Simulation summary

Task: estimate the r2SCAN+rVV10 result for the reaction Ru(EtCp)2 → C14H17Ru* + H* (by C-H scission; Ru(EtCp)2 = bis(ethylcyclopentadienyl)ruthenium) at a full inhibitor layer of butanal (bound by butanal → C4H7O* + ½ H2; 3.8 per nm²) on bare Ru(0001) (1.57 nm² cell) (remark: the inhibitors move aside, over an unknown barrier).
Answer: Bader charge of the reacting Ru atom at the transition state 0.12 e, Bader charge of the reacting C atom at the transition state -0.17 e and Bader charge of the reacting H atom at the transition state -0.08 e